Calculated properties

PBEsol on rescaled r2SCAN geometries gives a freestanding 4.1-nm-thick (0001)-oriented thin film of hexagonal osmium [No. 194] (19 monolayers) (remark: not checked against measurements) a formation energy per atom relative to the parent bulk crystal at 0 K of 0.143 eV atom⁻¹ and an effective surface energy γ_eff at 0 K (excess energy per nominal area) of 3.38 J m-2.

PBE0-D3(BJ) predicts that the gas-phase reaction SiI2 → SiI + I has a bond dissociation enthalpy at 298 K of 272.4 kJ mol⁻¹ and an entropy of reaction, ΔS_rxn (T = 298 K, P = 1 bar) of 114 J/(mol K).

DFT (r2SCAN) predicts that bismuth replacing aluminum in aluminum arsenide has a bismuth Bader net charge at a total defect charge of +2 of 0.62 e, a bismuth Bader net charge at a total defect charge of +1 of 0.65 e and a bismuth Bader net charge at a total defect charge of 0 of 0.68 e.

DFT (r2SCAN) gives Ru migration by the vacancy mechanism in TiC [Fm-3m] (on C's site, paired with a vacancy of C) a Bader charge on Ru at the saddle point of -0.47 e, a magnetic moment of Ru at the transition state of 0.0 μ_B, a transition-state relaxation volume of 20.5 Å3, a closest Ru-C contact in the saddle-point configuration of 2.06 Å and a closest Ru-Ti contact in the saddle-point configuration of 2.17 Å.